DFT results

crystal & space group & theory & average volume per atom [Å^3/atom] \\
\hline
antifluorite Mg₂Ge & #225 & PBE & 22.0 \\
NbPtS2Se2 & Imm2 & PBE & 21.7 \\